With rVV10, we obtain for XeCl$_2$ (xenon(II) chloride) [I4/mmm, no. 139] (remark: doubtful) an electron band mass of 0.69 m0.

Calculations on Al3NP2 [Imm2] with r2SCAN yield an electron band mass of 0.36 m0.

Calculations on ZnTlAlSe$_3$Te [P1, no. 1] with WC yield an electron band mass of 0.10 m0.

With r2SCAN, we obtain for Sr$_2$ScTaO$_6$ [P4/mmm, no. 123] an electron band mass of 0.62 m0.

With LDA, we obtain for Sc$_2$ZnO$_4$ [R3m, no. 160] an electron band mass of 0.77 m0.

Calculations on Mg3Hf2ZrIr3Al3 [Imm2] with PBEsol (remark: doubtful) yield an electron band mass of 1.22 m0.

Calculations on NaCuHgSnS$_4$ [I$\bar{4}$, no. 82] with r2SCAN yield an electron band mass of 0.12 m0.

Calculations on Ag$_2$CdZrS$_4$ [I$\bar{4}$2m, no. 121] with r2SCAN yield an electron band mass of 0.89 m0.

With GFN1-xTB (tight binding), we obtain for B$_2$NP [I$\bar{4}$2d, no. 122] an electron band mass of 0.69 m0.

With MGGAC, we obtain for Al$_3$P$_2$As [Imm2, no. 44] (remark: doubtful) an electron band mass of 0.33 m0.

With r2SCAN, we obtain for Na$_2$YScSe$_3$S [Pm, no. 6] (remark: doubtful) an electron band mass of 0.66 m0.

Calculations on ordered AlAs$_{0.25}$Sb$_{0.75}$ [P$\bar{4}$m2, no. 115] with PBEsol yield an electron band mass of 0.15 m0.

Calculations on CdZn2S3 [I-4m2] (+0.75% biaxial strain in the (001) plane) with PBEsol yield an electron band mass of 0.15 m0.

With PBEsol, we obtain for PbZn$_4$Te$_2$Se$_3$ [Cm, no. 8] an electron band mass of 0.92 m0.

With HSEsol, we obtain for Ga$_4$Al$_3$As$_3$Sb$_4$ [R3m, no. 160] (remark: doubtful: the gap is so narrow that the bands may be inverted) an electron band mass of 0.06 m0.

Calculations on LiCa2PO [P4/mmm] with r2SCAN+D3(BJ) yield an electron band mass of 0.24 m0.

With r2SCAN, we obtain for Pb$_2$WO$_5$ [C2/c, no. 15] an electron band mass of 0.64 m0.

With PBEsol, we obtain for KAuSeS [Pmc21] an electron band mass of 0.64 m0.

With mBEEF, we obtain for ordered Cd$_{0.5}$Hg$_{0.5}$S$_{0.5}$Se$_{0.5}$ [R3m, no. 160] (remark: doubtful: the gap is so narrow that the bands may be inverted) an electron band mass of 0.04 m0.

With r2SCAN, we obtain for Sr$_2$CdO$_3$ [I4/mmm, no. 139] an electron band mass of 0.34 m0.

Calculations on Hg$_2$AgAlTe$_4$ [I$\bar{4}$2m, no. 121] with r2SCAN yield an electron band mass of 0.05 m0.

With LDA, we obtain for K$_3$BiF$_6$ [R3, no. 146] an electron band mass of 1.56 m0.

Calculations on MgAg$_2$SiS$_4$ [I$\bar{4}$2m, no. 121] with LDA yield an electron band mass of 0.22 m0.

With r2SCAN, we obtain for ordered Ca$_2$NCl$_{0.5}$I$_{0.5}$ [R$\bar{3}$m, no. 166] an electron band mass of 0.58 m0.

With r2SCAN+D3(BJ), we obtain for Rb2NbSeCl5 [I4mm] (remark: doubtful) an electron band mass of 1.92 m0.

With r2SCAN, we obtain for ordered Sc$_{0.25}$Ga$_{0.25}$Al$_{0.5}$N [Pm, no. 6] an electron band mass of 0.29 m0.

With PBEsol, we obtain for Be$_3$CdSe$_2$Te$_2$ [R3m, no. 160] an electron band mass of 0.19 m0.

Calculations on SbSeS [Cm, no. 8] with LDA yield an electron band mass of 0.22 m0.

With r2SCAN+D3(BJ), we obtain for NaH$_2$I [Pmmn, no. 59] an electron band mass of 0.38 m0.

Calculations on SnSi3O8 [P-4] with r2SCAN yield an electron band mass of 0.75 m0.

Calculations on Sr$_3$CdS$_4$ [Pm$\bar{3}$m, no. 221] with mBEEF yield an electron band mass of 0.12 m0.

Calculations on ordered Sn$_{1.5}$GeSi$_{0.5}$N$_4$ [R3m, no. 160] with PBEsol yield an electron band mass of 0.21 m0.